formula	theory	remark	result
gas-phase reaction HfCl3I → HfCl2I + Cl	a collision-limit estimate on CCSD(T)//PBE0-D3(BJ)	not checked against measurements	log10 of the upper-bound first-order rate constant (s⁻¹) in the high-pressure limit at 200 °C -38.0; log10 of the upper-bound first-order rate constant (s⁻¹) in the high-pressure limit at 300 °C -28.4; log10 of the upper-bound first-order rate constant (s⁻¹) in the high-pressure limit at 400 °C -21.6
gas-phase reaction [Bi(OEt)3]2 → 2 Bi(OEt)3	a collision-limit estimate on PBE0-D3(BJ)	not checked against measurements; at the collision or kT/h limit	log10 of the upper-bound first-order rate constant (s⁻¹) in the high-pressure limit at 300 °C 13.1
gas-phase reaction GeMe3F → GeMe2F + Me	a collision-limit estimate on CCSD(T)//PBE0-D3(BJ)	not checked against measurements	log10 of the upper-bound first-order rate constant (s⁻¹) in the high-pressure limit at 200 °C -19.2; log10 of the upper-bound first-order rate constant (s⁻¹) in the high-pressure limit at 300 °C -12.6; log10 of the upper-bound first-order rate constant (s⁻¹) in the high-pressure limit at 400 °C -7.9
gas-phase reaction [ZnMeBr]2 → 2 ZnMeBr	a collision-limit estimate on r2SCAN-D4//PBE0-D3(BJ)	not checked against measurements	log10 of the upper-bound first-order rate constant (s⁻¹) in the high-pressure limit at 200 °C 8.7; log10 of the upper-bound first-order rate constant (s⁻¹) in the high-pressure limit at 300 °C 10.0; log10 of the upper-bound first-order rate constant (s⁻¹) in the high-pressure limit at 400 °C 10.9
the gas-phase reaction HfCp2(OMe)2 → HfCp2(OMe) + OMe	a collision-limit estimate on r2SCAN-D4//PBE0-D3(BJ)	not checked against measurements	log10 of the upper-bound first-order rate constant (s⁻¹) in the high-pressure limit at 200 °C -24.5; log10 of the upper-bound first-order rate constant (s⁻¹) in the high-pressure limit at 300 °C -16.9; log10 of the upper-bound first-order rate constant (s⁻¹) in the high-pressure limit at 400 °C -11.6
gas-phase reaction YFCl2 → YCl2 + F	a collision-limit estimate on ωB97M-V//PBE0-D3(BJ)	not checked against measurements	log10 of the upper-bound first-order rate constant (s⁻¹) in the high-pressure limit at 200 °C -56.6; log10 of the upper-bound first-order rate constant (s⁻¹) in the high-pressure limit at 300 °C -43.8; log10 of the upper-bound first-order rate constant (s⁻¹) in the high-pressure limit at 400 °C -34.8
the gas-phase reaction Si(NCO)(NMe2)3 → Si(NMe2)3 + NCO	a collision-limit estimate on r2SCAN-D4//PBE0-D3(BJ)	not checked against measurements	log10 of the upper-bound first-order rate constant (s⁻¹) in the high-pressure limit at 200 °C -36.3; log10 of the upper-bound first-order rate constant (s⁻¹) in the high-pressure limit at 300 °C -26.6; log10 of the upper-bound first-order rate constant (s⁻¹) in the high-pressure limit at 400 °C -19.8
the gas-phase reaction ZnMe(nBu) → ZnMe + nBu	a collision-limit estimate on ωB97M(2)//PBE0-D3(BJ)	not checked against measurements	log10 of the upper-bound first-order rate constant (s⁻¹) in the high-pressure limit at 200 °C -14.0; log10 of the upper-bound first-order rate constant (s⁻¹) in the high-pressure limit at 300 °C -8.3; log10 of the upper-bound first-order rate constant (s⁻¹) in the high-pressure limit at 400 °C -4.3